Computed values

## bare TiN(100), reaction Ru(dmbd)(CO)3 → Ru(CO)3* + dmbd* (Ru(dmbd)(CO)3 = tricarbonyl(2,3-dimethylbutadiene)ruthenium) at a full inhibitor layer of ethanol (bound by EtOH → C2H5O* + ½ H2; 6.7 per nm²), less one molecule per cell,, 1.78 nm² cell
rev-vdW-DF2//r²SCAN+rVV10 results
remark: not checked against measurements; a structure isn't fully relaxed; from a constrained structure, not a true saddle
transition-state energy (relative to the separated reactants): 1.97 eV
shift of the transition-state energy by the inhibitor (inhibited less uninhibited surface, each at its best site): 2.46 eV

## SiO2 glass, reaction Si-O + CH3OH → Si-OCH3 + H-O of one molecule with one Si-O bond, attack at the Si of one SiO4 unit, 1.62 Å bond taken as typical, leaving O shared by 2 Si with a bridging angle of 142°
r²SCAN on r²SCAN+rVV10 geometries results
remark: barely checked against measurements; a learned potential made the glass; probably about 0.2 eV too low, to judge by coupled cluster on molecules
transition-state energy (relative to the free gas and the empty glass): 1.66 eV
activation barrier (from the molecule's lowest state beside the bond): 1.86 eV

## W (110), bare, reaction [S]* + AlMe2(OiPr) → Me* + [S]AlMe(OiPr)* (AlMe2(OiPr) = isopropoxodimethylaluminium) at a full inhibitor layer of butanethiol (bound by BuSH → C4H9* + S* + ½ H2; 2.7 per nm²), 1.48 nm² periodic slab model
optB88-vdW//r²SCAN+rVV10 results
remark: not checked against measurements; an unconfirmed saddle
transition-state energy (relative to the separated reactants): 0.04 eV
activation barrier (from the adsorbed state): 0.84 eV

## amorphous Al2O3 with 7.2 OH per nm², reaction [CH3S]* + MoO2Cl2 → Cl* + [CH3S]MoO2Cl at a full inhibitor layer of methanethiol (bound by MeSH + OH* → CH3S* + H2O; 4.5 per nm²), 1.11 nm² cell
optB88-vdW//r²SCAN+rVV10 results
remark: not checked against measurements; an unconfirmed saddle; one patch of a glass that a learned potential made; the slab has a lower form
transition-state energy (relative to the separated reactants): -0.43 eV
activation barrier (from the adsorbed state): 0.72 eV

## bare Ru(0001), reaction Ru(chd)(CO)3 → C9H7O3Ru* + H* (by C-H scission; Ru(chd)(CO)3 = tricarbonyl(1,3-cyclohexadiene)ruthenium) at a full inhibitor layer of bis(dimethylamino)dimethylsilane (bound by SiMe2(NMe2)2 → SiC6H17N2* + ½ H2; 1.9 per nm²), 1.57 nm² cell
rev-vdW-DF2//r²SCAN+rVV10 results
remark: not checked against measurements; an unconfirmed saddle; the inhibitors move aside, over an unknown barrier
transition-state energy (relative to the separated reactants): 0.65 eV
activation barrier (from the adsorbed state): 1.13 eV
shift of the transition-state energy by the inhibitor (inhibited less uninhibited surface, each at its best site): 3.05 eV

## (2×1)-reconstructed Si(100) carrying one Cl on every dimer atom, etch step (*Ge)2(*GeCl)SiCl + Cl(g) → (*Ge)2SiCl2 + *GeCl• (Cl• breaking the Si-Ge dimer bond, from the Si side; Ge in place of three of the site's Si neighbours), in-plane supercell area: 1.18 nm2
RPBE//r²SCAN+rVV10 results
remark: r2SCAN+rVV10 missed its lab check on barriers; its electronic state is in doubt; other bonds change too; semilocal DFT tends to lower or remove radicals' barriers; the etchant has already bound at the start; the saddle may be that of another motion; without the halogen atom's spin-orbit coupling
transition-state energy (relative to the separated reactants): -0.51 eV

## bare Mo(110), reaction [C5H7O2]* + Hf(NMe2)4 → NMe2* + [C5H7O2]Hf(NMe2)3* (Hf(NMe2)4 = tetrakis(dimethylamido)hafnium) at a full inhibitor layer of acetylacetone (enol) (bound by Hacac → C5H7O2* + ½ H2; 3.3 per nm²), 1.54 nm² cell
r²SCAN+rVV10 results
remark: not checked against measurements; a higher saddle may lie on the way; an unconfirmed saddle
transition-state energy (relative to the separated reactants): 2.18 eV
activation barrier (from the adsorbed state): 2.94 eV

## amorphous HfO2 with 6.7 OH/nm², reaction Ru(PhEt)(Et-chd) → Ru(PhEt)* + Et-chd (Ru(PhEt)(Et-chd) = (1-ethyl-1,4-cyclohexadiene)(ethylbenzene)ruthenium), 1.19 nm² periodic slab model
r²SCAN+rVV10 results
remark: this method missed its lab check on barriers; a higher saddle may lie on the way; a lower path may exist; a structure isn't fully relaxed; one patch of a glass that a learned potential made; the saddle may be that of another motion
transition-state energy (relative to the separated reactants): 1.16 eV

## amorphous Si3N4 with 4.3 NH2 and 4.3 NH per nm², reaction Mo(CO)6 → Mo(CO)5* + CO at a full inhibitor layer of HCOOH (bound by HCOOH + NH2* → CHO2* + NH3; 4.3 per nm²), 1.16 nm² cell
rev-vdW-DF2//r²SCAN+rVV10 results
remark: not checked against measurements; an unconfirmed saddle; its edge-sharing tetrahedra may be unusually reactive; one patch of a glass that a learned potential made; the slab has a lower form
transition-state energy (relative to the separated reactants): 0.92 eV
activation barrier (from the adsorbed state): 1.39 eV
shift of the transition-state energy by the inhibitor (inhibited less uninhibited surface, each at its best site): 0.26 eV

## Cu (111), bare, reaction HfCp2Cl2 → Hf(C5H5)2Cl* + Cl* (HfCp2Cl2 = dichlorobis(cyclopentadienyl)hafnium) at a full inhibitor layer of butanethiol (bound by BuSH → C4H9S* + ½ H2; 6.1 per nm²), less one molecule per cell,, 1.48 nm² periodic slab model
rev-vdW-DF2//r²SCAN+rVV10 results
remark: not checked against measurements; a surface atom is drawn up, over an unknown barrier; an unconfirmed saddle; its electronic state is in doubt; the inhibitors move aside, over an unknown barrier
transition-state energy (relative to the separated reactants): 1.92 eV
activation barrier (from the adsorbed state): 2.45 eV
shift of the transition-state energy by the inhibitor (inhibited less uninhibited surface, each at its best site): 2.14 eV

## hydroxylated monoclinic ZrO2 (-111) surface with a bridging OH density of 4.5 nm⁻², reaction MoCl5 → MoCl4* + Cl* at a full inhibitor layer of (dimethylamino)trimethylsilane (bound by SiMe3(NMe2) + H* → SiC3H9* + C2H7N; 3.0 per nm²), less one molecule per cell,, 1.33 nm² periodic slab model
rev-vdW-DF2//r²SCAN+rVV10 results
remark: not checked against measurements
transition-state energy (relative to the separated reactants): -1.19 eV
activation barrier (from the adsorbed state): 0.48 eV
shift of the transition-state energy by the inhibitor (inhibited less uninhibited surface, each at its best site): 1.28 eV

## amorphous SiOₓ with x = 1.75 (modelled as Si40O70), reaction Si-O + HF → Si-F + H-O of one molecule with one Si-O bond, lowest found in a search over such bonds
r²SCAN on r²SCAN+rVV10 geometries results
remark: barely checked against measurements; the glass is a bond-switching model; probably about 0.2 eV too low, to judge by coupled cluster on molecules
transition-state energy (relative to the free gas and the empty glass): 0.30 eV

## disordered RuO2 layer on Ru(0001), with 3.8 OH per nm² (a model of ruthenium's native oxide), reaction O-H* + Ru(tmm)(CO)3 → O-Ru(CO)3(tmm·H)* (Ru(tmm)(CO)3 = tricarbonyl(trimethylenemethane)ruthenium), 1.57 nm² periodic slab model
RPBE//r²SCAN+rVV10 results
remark: r2SCAN+rVV10 missed its lab check on barriers; a lower path may exist; its electronic state is in doubt; one patch of a glass that a learned potential made
transition-state energy (relative to the separated reactants): 1.57 eV

## a-SiCN:H with 39 at.% H (modeled as Si36N22C28H54), reaction Si-C + NH3 → Si-NH2 + H-C of one molecule with one Si-C bond, at one 1.89 Å Si–C bond selected for a low-energy product, attacked Si coordinated by 1 H, 1 N and 2 C, leaving C by 1 H and 3 Si at 90°, 110° and 146° to that bond
rev-vdW-DF2 on r²SCAN+rVV10 geometries results
remark: barely checked against measurements; the glass is a bond-switching model; probably about 0.2 eV too low, to judge by coupled cluster on molecules
transition-state energy (relative to the free gas and the empty glass): 1.48 eV
activation barrier (from the molecule's lowest state beside the bond): 1.93 eV

## amorphous Hf2Si2O5N2, reaction Si-N + NH3 → Si-NH2 + H-N of one molecule with one Si-N bond, lowest found in a search over such bonds
rev-vdW-DF2 on r²SCAN+rVV10 geometries results
remark: barely checked against measurements; a learned potential made the glass; probably about 0.2 eV too low, to judge by coupled cluster on molecules; the search is unsure in glasses with a metal; a higher saddle may lie on the way
transition-state energy (relative to the free gas and the empty glass): -0.01 eV

## bare C54-TiSi2(001), reaction [C4H9S]* + HfCl4 → Cl* + [C4H9S]HfCl3 at a full inhibitor layer of butanethiol (bound by BuSH → C4H9S* + H*; 5.1 per nm²), 1.57 nm² cell
rev-vdW-DF2//r²SCAN+rVV10 results
remark: not checked against measurements; a higher saddle may lie on the way; from a constrained structure, not a true saddle; other bonds change too; the slab has a lower form
transition-state energy (relative to the separated reactants): 2.20 eV
activation barrier (from the adsorbed state): 2.56 eV